{"compound": "Si in strained Al43Ga5N48 (ε = +1.5%)", "method": "HSE (32% exact exchange)", "energy above the composition-weighted average of the unstrained binaries [meV per cation]": 6}